Simulation summary

| Compound | Symmetry | System | Theory | Median mean free path (MFP) of heat-conducting phonons [nm] | Median velocity of the phonons responsible for heat conduction [km/s] | Median relaxation time of heat-carrying phonons [ps] |
|---|---|---|---|---|---|---|
| ScP$_5$ | P2$_1$/m, no. 11 | T = 600 K | r2SCAN | 18 | 3.6 | 5.0 |
| MgInCrO$_4$ | P4$_1$22, no. 91 | T = 300 K | r2SCAN+U | 150 | 3.7 | 36 |
| ZnNi$_2$O$_4$ | I4$_1$/a, no. 88 | T = 300 K | r2SCAN+U | 110 | 3.7 | 26 |
| TiVO$_3$ | R3c, no. 161 | T = 300 K | r2SCAN+U | 36 | 4.0 | 7.6 |
| MgInAlF6 | P312 | at 300 K | r2SCAN | 2.2 | 2.0 | 1.1 |
| MgZn$_7$Se$_8$ | F$\bar{4}$3m, no. 216 | T = 300 K | r2SCAN | 130 | 2.0 | 52 |
| La2Ti4O11 | C2/c | at 600 K | r2SCAN | 9.2 | 3.1 | 3.0 |
| AgVO$_3$ | R$\bar{3}$, no. 148 | T = 300 K | r2SCAN | 9.5 | 2.4 | 4.0 |
| Sr$_6$Mn$_5$O$_{15}$ | R32, no. 155 | T = 300 K | r2SCAN+U | 10 | 2.8 | 3.4 |
| CuCo$_4$GaS$_8$ | F$\bar{4}$3m, no. 216 | T = 300 K | r2SCAN | 170 | 3.5 | 45 |
| Ba$_2$NiIrO$_6$ | Fm$\bar{3}$m, no. 225 | T = 300 K | r2SCAN+U | 33 | 2.7 | 13 |
| MgNi$_2$O$_4$ | I4$_1$/a, no. 88 | T = 300 K | r2SCAN+U | 94 | 4.1 | 20 |
| InS | Pnnm | at 300 K | r2SCAN | 97 | 1.9 | 46 |
| EuBi2O4Br | P4/mmm | at 600 K | r2SCAN | 15 | 2.1 | 6.9 |
| La$_3$YV$_4$O$_{16}$ | C222, no. 21 | T = 300 K | r2SCAN | 29 | 3.4 | 7.7 |
| LaAgMo$_2$O$_8$ | I$\bar{4}$, no. 82 | T = 300 K | r2SCAN | 9.1 | 2.0 | 4.2 |
| Cu$_2$WO$_5$ | C2/m, no. 12 | T = 300 K | r2SCAN | 9.0 | 2.2 | 3.5 |
| Sr$_2$RhO$_4$ | I4$_1$/acd, no. 142 | T = 300 K | r2SCAN | 24 | 2.8 | 7.2 |
| BaZnOSe | P3m1, no. 156 | T = 300 K | r2SCAN | 15 | 2.0 | 6.8 |
| K$_2$Mg$_3$Cl$_8$ | C2/m, no. 12 | T = 300 K | r2SCAN+rVV10 | 16 | 2.3 | 5.9 |
| In$_2$TeSe | P$\bar{6}$m2, no. 187 | T = 300 K | r2SCAN+rVV10 | 64 | 1.5 | 38 |
| cubic RbNiF$_3$ | - | T = 300 K | r2SCAN+U | 11 | 2.7 | 4.2 |
| Ni4Ta2O9 | P-3c1 | at 300 K | r2SCAN+U | 83 | 3.1 | 20 |
| LaPaN$_2$Te | I4mm, no. 107 | T = 600 K | r2SCAN | 6.3 | 2.4 | 3.5 |
| LaHICl | P6$_3$mc, no. 186 | T = 300 K | r2SCAN+rVV10 | 39 | 2.0 | 16 |
| ZnInCrS$_4$ | Imma, no. 74 | T = 600 K | r2SCAN | 74 | 2.8 | 19 |
| HfS$_3$ | P2$_1$/m, no. 11 | T = 600 K | r2SCAN+rVV10 | 43 | 2.5 | 14 |
| Cr2HfS4 | C2/m | at 600 K | r2SCAN | 13 | 2.7 | 4.1 |
| CaMg$_5$P$_4$ | P$\bar{3}$m1, no. 164 | T = 300 K | r2SCAN | 15 | 3.9 | 3.0 |
| BiAuO$_2$ | P2$_1$/m, no. 11 | T = 300 K | r2SCAN+rVV10 | 43 | 1.7 | 22 |
| SrAl2Te4 | P4/nbm | at 600 K | r2SCAN+rVV10 | 13 | 1.8 | 6.5 |
| Nd$_2$Tc$_2$O$_7$ | Fd$\bar{3}$m, no. 227 | T = 600 K | r2SCAN | 23 | 3.3 | 4.9 |